Simulation summary

Al2ScInO6 (P2_1/c, No. 14), (001) slab, 5.1 Å thick; PBEsol0; theoretical lowest direct band-gap energy E_dir 4.450 eV
AlFeMo (I4mm, No. 107); PBEsol; θD^el 544.6 K